Compound & Symmetry & System & Theory & Result \\
\hline
Sn$_4$S$_5$O & Cm & - & r²SCAN+rVV10 & density 4.479 g/cm³; mean distance to the nearest neighbour 2.399 Å; lattice constant a 15.39 Å; lattice constant b 3.656 Å; lattice constant c 9.679 Å; β of the conventional cell 117.6 ° \\
Zr$_4$P$_2$Se$_3$S & Pm & ε_[100] = -1.5%, uniaxial & rVV10 & volume 22 Å³ per atom \\